First-principles data

Compound  Symmetry  Case  Functional  Result
Si5C3Ge2  Imm2  +3% uniaxial strain along [001]  DFT-PBE  density of states within about 0.2 eV of the Fermi level 0.153 states/eV per atom; energy relative to the unstrained cell 5.001 meV/atom; uniaxial stress, positive in tension 4.001 GPa
CsCl-type LaZn  -  -  DFT-r2SCAN  density of states within about 0.2 eV of the Fermi level 0.997 states/eV per atom; mean Fermi velocity 4.170 10⁵ m/s
Mn3Co4  No. 166  -  DFT-PBE  density of states within about 0.2 eV of the Fermi level 1.556 states/eV per atom
PtNiGe  No. 194  -  r²SCAN+rVV10  density of states within about 0.2 eV of the Fermi level 0.571 states/eV per atom